Calculated properties

hybrid DFT (HSE06) run on InV2O6 (space group C2) finished: electronic contribution to the dielectric constant = 5.97, n = 2.44, birefringence magnitude = 0.477, optical reflectivity at photon energies below Eg = 0.176, electronic polarisability = 14.5 Å³ per formula unit
DFT (r2SCAN) run on SrAg2GeS4 (space group I222) finished: electronic contribution to the dielectric constant = 6.08, lattice contribution to the static dielectric constant = 6.88, n = 2.47, birefringence magnitude = 0.246, optical reflectivity at photon energies below Eg = 0.179, electronic polarisability = 27.2 Å³ per formula unit
hybrid DFT (HSE06) run on AgNb(AsO4)2 (space group P-3m1) finished: electronic contribution to the dielectric constant = 3.72, n = 1.93, birefringence magnitude = 0.014, optical reflectivity at photon energies below Eg = 0.100, electronic polarisability = 18.9 Å³ per formula unit
DFT (r2SCAN) run on Hg2GeSiP4 (space group I-4) finished: electronic contribution to the dielectric constant = 13.1, lattice contribution to the static dielectric constant = 4.36, n = 3.62, birefringence magnitude = 0.041, optical reflectivity at photon energies below Eg = 0.321, electronic polarisability = 33.3 Å³ per formula unit
r²SCAN and r²SCAN+rVV10 run on KI (space group Fm-3m) finished: electronic contribution to the dielectric constant = 2.78, lattice contribution to the static dielectric constant = 1.94, n = 1.67, birefringence magnitude = 0.000, optical reflectivity at photon energies below Eg = 0.063, electronic polarisability = 7.64 Å³ per formula unit; vs experiment: electronic permittivity = 2.7 (cubic), refractive index = 1.6201 (at 10020 nm, 298 K)
hybrid DFT (HSE06) run on Ba3SeS2 (space group P-3m1) finished: electronic contribution to the dielectric constant = 4.42, n = 2.10, birefringence magnitude = 0.002, optical reflectivity at photon energies below Eg = 0.126, electronic polarisability = 25.8 Å³ per formula unit
hybrid DFT (HSE06) run on cubic ZnO2 finished: electronic contribution to the dielectric constant = 3.48, n = 1.86, birefringence magnitude = 0.000, optical reflectivity at photon energies below Eg = 0.091, electronic polarisability = 3.12 Å³ per formula unit
DFT (r2SCAN) run on Ag2AlSbS4 (space group P1) finished: electronic contribution to the dielectric constant = 7.44, lattice contribution to the static dielectric constant = 7.55, n = 2.73, birefringence magnitude = 0.398, optical reflectivity at photon energies below Eg = 0.215, electronic polarisability = 29.8 Å³ per formula unit
DFT (r2SCAN) run on BaLaCuO3 (space group Cmcm) (remark: has imaginary modes) finished: electronic contribution to the dielectric constant = 4.26, n = 2.06, birefringence magnitude = 0.131, optical reflectivity at photon energies below Eg = 0.121, electronic polarisability = 14.2 Å³ per formula unit, highest infrared-active longitudinal optical mode frequency = 710 1/cm
hybrid DFT (HSE06) run on ZnSnTeO6 (space group P321) finished: electronic contribution to the dielectric constant = 3.81, n = 1.95, birefringence magnitude = 0.087, optical reflectivity at photon energies below Eg = 0.104, electronic polarisability = 12.0 Å³ per formula unit
DFT (r2SCAN) run on ZnBeGe2N4 (space group I-4) finished: electronic contribution to the dielectric constant = 5.29, lattice contribution to the static dielectric constant = 4.41, n = 2.30, birefringence magnitude = 0.030, optical reflectivity at photon energies below Eg = 0.155, electronic polarisability = 11.5 Å³ per formula unit
DFT (r2SCAN) run on ScAl3C3 (space group P63/mmc) finished: electronic contribution to the dielectric constant = 9.91, lattice contribution to the static dielectric constant = 122, n = 3.15, birefringence magnitude = 0.155, optical reflectivity at photon energies below Eg = 0.268, electronic polarisability = 14.5 Å³ per formula unit